DFT results

GGA-PBE gives Nb3Ni9Al4 (Pm-3m) a D_calc of 7.28 g/cm³, a signed distance to the hull of all other phases (positive above) of 67 meV atom⁻¹, a cohesive energy of the solid of 5.24 eV per atom and a density of states at the Fermi level of 0.74 per eV per atom.

GGA-PBE predicts that sulvanite Cu3VS4 (P-43m) has a D_calc of 3.83 g/cm³, a signed distance to the hull of all other phases (positive above) of -165 meV atom⁻¹ and a cohesive energy of the solid of 4.14 eV per atom. Measurements on it find a density of 4 g/cm³ (sulvanite).

GGA-PBE predicts that CeGa2 (Fd-3m) has a D_calc of 7.49 g/cm³, a signed distance to the hull of all other phases (positive above) of 60 meV atom⁻¹, a cohesive energy of the solid of 3.74 eV per atom and a density of states at the Fermi level of 2.36 per eV per atom.

GGA-PBE predicts that CaSc3ZrSi5 (P21/m) has a D_calc of 3.57 g/cm³, a cohesive energy of the solid of 5.06 eV per atom and a density of states at the Fermi level of 0.56 per eV per atom.

r²SCAN predicts that ScMnBi2 (Pmma) has a D_calc of 8.19 g/cm³, a signed distance to the hull of all other phases (positive above) of 87 meV atom⁻¹, a cohesive energy of the solid of 3.32 eV per atom and a density of states at the Fermi level of 0.33 per eV per atom.

r²SCAN+U+rVV10 gives CsNiWCl6 (P3m1) a D_calc of 3.66 g/cm³ and a signed distance to the hull of all other phases (positive above) of 49 meV atom⁻¹.

r²SCAN gives NaLiS (P-62m) a D_calc of 2.00 g/cm³, a signed distance to the hull of all other phases (positive above) of 42 meV atom⁻¹ and a cohesive energy of the solid of 3.23 eV per atom.

r²SCAN gives Cr3F8 (P2) a D_calc of 3.48 g/cm³, a signed distance to the hull of all other phases (positive above) of 43 meV atom⁻¹ and a cohesive energy of the solid of 4.56 eV per atom.